## monoclinic HfZrTa2S8 (space group P2/m, #10)
LDA results
electronic density of states near the Fermi level (within about 0.4 eV): 0.352 states/eV per atom

## orthorhombic PrCrB4 (space group Pbam, #55)
PBE results
cell length a: 6.067 angstrom
lattice parameter b: 11.74 angstrom
length of lattice vector c: 3.570 angstrom

## orthorhombic Cs2TeSe2 (space group Cmc21, #36), uniaxially strained by +0.8% along [010]
PBE results
longest Cs–neighbour distance in the first coordination sphere: 4.254 angstrom
mean transverse normal strain: -0.244 %

## cubic Na3OCl (space group Pm-3m, #221), under biaxial strain of +2% in the (001) plane
HSE06 results
calculated minimum vertical band gap: 3.631 eV